Crystal  Space group  System  Theory  Remark  Result
Na2ZnSnO4  P2/m  -  r2SCAN+rVV10  -  total magnetic moment per atom 0.0 μB per atom
LiGe2N3  Cmc21  (110) surface  HSE06, as a correction to r2SCAN+rVV10  about 0.4 eV more on a face of like energy  HSE06 ionization potential of the most stable surface 6.50 eV; electron affinity χ calculated with HSE06 2.09 eV
Mg(SH)I  P6_3mc  -  r2SCAN+rVV10  -  ΔHf -0.9 eV/atom
Ba3Ho2O5Cl2  I4/mmm  (001) surface  r2SCAN  -  specific surface energy 0.2 J/m2
Ce2PdGa7  P4mm  -  r2SCAN  -  calculated energy band gap 0.0 eV
Ho5Tl2Ga  I4/mcm  neutral Tl monovacancy  r2SCAN  4f moments left out  ΔM_tot per vacancy 0.43 μB
ordered Mg0.8Cd0.2Se  P3m1  -  r2SCAN  -  mean atomic volume 27 Å^3/atom
AgCuHgSnSe4  I-4  elements: metals  r2SCAN+rVV10  -  energy cost of the most favourable interchange of two atoms of different species 0.17 eV
HfZnGe2  P4/nmm  (001)-oriented surface  r2SCAN  -  r2SCAN E_ads(NH3, molecular) -0.69 eV
Ba3CdNb2O9  P-3m1  -  a fit to the RPA's screening (on r2SCAN's bands)  -  range-separation parameter of the model dielectric function 1.41 Å⁻¹
Y5S7  C2/m  -  r2SCAN+rVV10  -  bulk modulus B 84 GPa
Fe8Co2Si  C2/m  (20-1)-oriented surface  r2SCAN  -  specific surface energy 2.4 J/m2
YAl3N4  Cm  Mg substituting for Al  r2SCAN, against HSE06's band edges  -  depth of the donor charge transition level from the CBM 2.80 eV; acceptor ionization energy ΔEA from the valence band edge 0.91 eV; deepest defect energy level (above the VBM or below the CBM, whichever is closer) 0.91 eV
HfAl2Ge  I-4m2  (111)-oriented surface  r2SCAN+rVV10  -  workfunction 4.2 eV
Fe3Ni3B2  P2_1  -  r2SCAN+rVV10  -  total magnetic moment per atom 1.0 μB per atom
ZnAl2GeN4  Pmn21  -  G0W0@r2SCAN (with r2SCAN's spin-orbit coupling added)  -  calculated minimum direct band gap (G0W0+SOC) 4.84 eV; calculated energy of the minimum direct gap above Eg in G₀W₀ with SO coupling 0.00 eV
Cu6ZnGa3  P2_1/m  -  r2SCAN  -  mass density 8.63 g/cc; energy relative to the most stable decomposition products 30 meV atom⁻¹; E_coh 3.43 eV/atom; total density of states (TDOS) at EF 0.25 per eV per atom
ordered ZnSe0.5S0.5  P-4m2  -  DD-r2SCANH with spin-orbit coupling  -  calculated energy band gap 3.1 eV
LaPd2As  Pnma  -  r2SCAN  -  mean atomic volume 20 Å^3/atom
Mg2Ge2As3P  C2  interstitial Te  r2SCAN, against HSE06's band edges  -  depth of the donor charge transition level from the CBM 1.28 eV; acceptor ionization energy ΔEA from the valence band edge 1.56 eV; deepest defect energy level (above the VBM or below the CBM, whichever is closer) 0.49 eV
HgInPSe  R3m  -  HSE06 with spin-orbit coupling where it matters, at 300 K  -  m*_DOS,h (HSE06) 0.40 m_e
chalcopyrite CuGaTe2  I-42d  -  HSE06+D3  -  total magnetic moment per atom 0.0 μB per atom
LaIr2GaSi  P4/nmm  -  r2SCAN  -  bulk modulus B 163 GPa
Y5Ru2O12  C2/m  -  HSE06, on the structure from r2SCAN, of the electrons alone, at long wavelengths  -  linear birefringence 0.695; refractive index n 2.297
CaNb2O6  P2_1/c  -  r2SCAN  -  bulk modulus B 129 GPa
Sc6Rh5  I4/mmm  -  r2SCAN  -  shear modulus 57 GPa; modulus of elasticity 150 GPa
PbMg7Sb8F40  P1  -  r2SCAN  -  shear modulus 23 GPa; modulus of elasticity 58 GPa
Tb2FeC4  Ibam  (010)-oriented surface  r2SCAN  -  workfunction 2.3 eV
K4ThO4  C2/m  (001) surface  HSE06, as a correction to r2SCAN+rVV10  -  ionization energy I from DFT-HSE06 2.11 eV; depth of the HSE06 conduction band edge below the vacuum level at the most stable surface -0.56 eV
Hg2ZnS3  Cmc2_1  Hg monovacancy  the study of a defect in DD-RSH-CAM (in r2SCAN's lattice)  -  donor level below the CBM (DD-RSH-CAM) 0.68 eV; defect acceptor level above the VBM (DD-RSH-CAM) 0.93 eV; deepest defect level from the nearest band edge (DD-RSH-CAM) 0.68 eV
Y2BiO2  I4/mmm  -  r2SCAN  -  elongation of the equilibrium morphology 1; flatness of the Wulff construction 1.02; Wulff area fraction of the main facet family 42 %; average surface energy of the equilibrium crystal shape 0.866 J/m2; 5 nm particle formation energy -2.801 eV/atom; sphericity of the Wulff shape 0.92
In11Mo12SbO48  C2/m  -  r2SCAN+U  -  mass density 6.33 g/cc; energy relative to the most stable decomposition products 17 meV atom⁻¹